Y8C4O3 [C2/m, No. 12] by DFT (r2SCAN) -> calculated band gap 0.00 eV
Zn2IrBr8 [C2/m] by hybrid DFT (HSE06) -> calculated least direct gap 1.06 eV
Ta4NiB [P4/mcc] by DFT (r2SCAN) -> width of hyperbolic range 0.00 eV, mean interband ε2 from 800 to 2500 nm 54
Fr3Ca2I2Br5 [I4/mmm, No. 139] by r²SCAN+rVV10 -> energy above hull 0.0 meV/atom, density 4.73 g/cm³, formation energy with spin-orbit coupling -2.101 eV/atom